hydroxylated wurtzite ZnO(10-10), with 3.0 terminal OH, 3.0 bridging OH and 3.0 H2O per nm², C atom (in C5H7O2; bonded to H and 2 C) of reacted acetylacetone (enol) (split into C5H7O2 (on Zn) and H (on O)), coverage 0.75 per nm²; r2SCAN ΔSCF on r2SCAN+rVV10 geometries (remark: other products may be lower); core-level C 1s binding energy (from the vacuum level of the adsorbate-free surface, calibrated to one measured line) 288.91 eV
amorphous Ga-Zn oxide (Ga:Zn = 1:5), Zn atom (with a share of the trapped electrons; neighbours O at 2.03, 2.04 and 2.08 Å; nearest metal Ga at 2.48 Å; 2.61 Å from the defect) at interstitial H (charge -1; as a hydroxyl; nearest metals Zn at 2.4 Å, Zn at 2.5 Å, Zn at 2.5 Å, Zn at 2.6 Å and Ga at 2.8 Å); r2SCAN (remark: such values missed their lab check; a learned potential made the glass; metals trap two of the electrons, and in HSE06 such forms are almost never as stable as charge +1; includes a lasting rearrangement of the glass); quadrupole coupling C_Q of ⁶⁷Zn -16.1 MHz; field-gradient asymmetry η 0.65
4H-SiC [P63mc], Mn on C's site, 4H polytype, quasi-cubic (k) C site, charge +1, 2 unpaired electrons, Mn relaxed off the site, like an interstitial beside a vacancy, no free-carrier scattering, 1e20 defects/cm³; HSE06 (partly with r2SCAN force constants) + T-matrix and Boltzmann transport (remark: the same calculation in r2SCAN missed its lab check on dopants that give free carriers; leaves out scattering by the defect's spin or reorientation; from a small supercell, whose images affect the defect strongly); mean phonon-defect scattering rate from the mass change alone (2 THz) 0.18 ns⁻¹; mean phonon-defect scattering rate from the mass change alone (3 THz) 1.1 ns⁻¹; mean phonon-defect scattering rate from the mass change alone (4 THz) 4.5 ns⁻¹; mean phonon-defect scattering rate from the mass change alone (6 THz) 57 ns⁻¹; mean phonon-defect scattering rate from the mass change alone (8 THz) 120 ns⁻¹; mean phonon-defect scattering rate from the mass change alone (12 THz) 48 ns⁻¹
amorphous In-Ga oxide (In:Ga = 1:5), O atom (bonded to 1 In and 2 Ga; 2.90 Å from the defect) at an O vacancy (charge +2; the missing O was bonded to 3 Ga; nearest metals Ga at 1.7 Å, Ga at 2.1 Å, Ga at 2.2 Å, Ga at 2.5 Å and Ga at 3.3 Å); r2SCAN (remark: not checked against measurements; a learned potential made the glass; without the cell's charged background, about 0.2 eV higher per unit of positive charge; with the core hole its sign may differ); initial-state O 1s binding-energy shift (relative to its element's mean in the defect-free film) 0.37 eV; initial-state O 1s binding-energy shift (relative to the same atom without the defect) 0.44 eV
antiferrodistortive strontium titanium trioxide, zinc on the titanium site, charge -1, spin 1/2, about C1 symmetry, nucleus: O with 1 Ti at 1.82 Å, 1 Zn at 2.05 Å and 4 Sr at 2.68 to 2.84 Å, 2.93 Å from the atom with the most spin, mean of 2 alike; r2SCAN on HSE06 geometries (remark: this charge is never the stable one; some of the distortion may be the host's own); quadrupole coupling eQVzz/h of ¹⁷O -1.17 MHz; net spin on the atom (in its Voronoi cell) 0.014 electrons
hafnium(III) nitride [Fm3̄m], He bound to the Hf vacancy, He adjacent to 6 N; PBEsol on rescaled r2SCAN geometries (remark: not checked against measurements); binding energy of interstitial He to the vacancy (positive if they attract, without zero-point energy) 3.60 eV; binding energy of interstitial He to the vacancy (positive if they attract, with zero-point energy from r2SCAN) 3.65 eV
the reaction CNH* → CN* + H* on Si-terminated IrSi(011) (axes b < a < c) precovered with 15.3 Si per nm², 1.57 nm² cell; RPBE//rev-vdW-DF2 (remark: the barrier may be far too high, as the path may not begin at the reactant's lowest pose; the layer is metastable); energy of the transition state less that on the clean surface, both relative to the gas -0.29 eV
zinc-blende SiGe [F-43m], P on Ge's site next to a vacancy of Ge, an ordered alloy, net spin 0 μB at charge +1 and 1 μB at charge 0, in a metastable form at charge 0; HSE06 + one-dimensional multiphonon theory (remark: the same atoms are lower as another defect; from an extrapolated curve; such values missed their lab check badly, and real capture can be far faster); direct multiphonon capture cross-section at 300 K (hole capture at charge 0) 7.9e-14 cm²; direct multiphonon capture cross-section at 150 K (hole capture at charge 0) 1.5e-13 cm²; direct multiphonon capture cross-section at 450 K (hole capture at charge 0) 5.4e-14 cm²; direct multiphonon capture coefficient at 300 K (hole capture at charge 0) 1.4e-06 cm³/s; activation energy of the capture cross-section near 300 K (hole capture at charge 0) -0.03 eV
Pca2₁ ZrO₂ with 12.5% Y on cation sites, compensated by vacancies on 3.12% of O sites, (001) growth plane, -2% biaxial strain, disorder represented by a single quasi-random Zr₂₈Y₄O₆₂ supercell; r2SCAN (remark: not checked against measurements; a more distorted form of the stress-free polar phase is lower); mean optical permittivity 4.84
antimony cluster (n = 6) on a bare GaAs(110) substrate, no reaction with the surface; HSE06+D3(BJ)//r2SCAN+rVV10 (remark: the same calculation in r2SCAN+rVV10 missed its lab check); energy of the heaped or upright form less the flat-lying form -0.50 eV
bare (101) surface of anatase TiO₂, reaction AlMe3 → AlMe2* + Me* (dissociative adsorption), 1.16 nm² surface cell; r2SCAN+rVV10 (remark: this method missed its lab check on barriers); activation barrier (from the adsorbed state) 0.36 eV; transition-state energy (relative to the separated reactants) -1.31 eV; reverse barrier 0.56 eV
H₂PO₄⁻-mediated Si–N bond scission in the SiCN model cluster Si(CH₂SiH₃)(OH)₂-NHSiH₃ in water, with 3 extra explicit water molecules and 1 M etchant, via an associative route; ωB97M-V/SMD//B3LYP-D4 (remark: this method missed its lab check; the change with temperature is unreliable; ωB97M-V's Si-N barriers are far below those from measured etch rates); Gibbs energy barrier at 80 °C (largest rise from the reactants or any minimum reached first) 74.6 kJ/mol; log10 of the Eyring rate per bond in s⁻¹ (80 °C, 1 mol/L of etchant) 1.8; Gibbs energy barrier at 160 °C (largest rise from the reactants or any minimum reached first) 91.2 kJ/mol; log10 of the Eyring rate per bond in s⁻¹ (160 °C, 1 mol/L of etchant) 2.0